Simulation summary

harmonic transition-state theory on r2SCAN+rVV10//rev-vdW-DF2 predicts that the surface step NH3* + F* → NH2* + HF* on the (321) face of molybdenum (remark: the same calculation in rev-vdW-DF2 missed its lab check on barriers) has a log10 of the forward rate constant in s⁻¹ at 200 °C, per site at unit coverages of 0.5, a log10 of the forward rate constant in s⁻¹ at 300 °C, per site at unit coverages of 2.5, a log10 of the forward rate constant in s⁻¹ at 400 °C, per site at unit coverages of 4.0 and a log10 of the reverse rate constant in s⁻¹ at 300 °C, per site at unit coverages of 9.8.

PBEsol (partly with r2SCAN force constants) + T-matrix and Boltzmann transport gives a substitutional sulfur dopant in diamond-cubic Ge (charge state +1, 1 unpaired electron, free-carrier scattering neglected, defect concentration 1 × 10²⁰ cm⁻³) (remark: the same calculation in r2SCAN missed its lab check on dopants that give free carriers; leaves out scattering by the defect's spin or reorientation; from a small supercell, whose images affect the defect strongly; the host's gap nearly or wholly closes in this functional; sensitive to a small gap between the defect's levels) an average inverse phonon lifetime due to defects at 0.5 THz of 0.11 ns⁻¹, an average inverse phonon lifetime due to defects at 1 THz of 2.2 ns⁻¹, an average inverse phonon lifetime due to defects at 1.5 THz of 20 ns⁻¹, an average inverse phonon lifetime due to defects at 2 THz of 48 ns⁻¹, an average inverse phonon lifetime due to defects at 3 THz of 26 ns⁻¹ and an average inverse phonon lifetime due to defects at 4 THz of 24 ns⁻¹.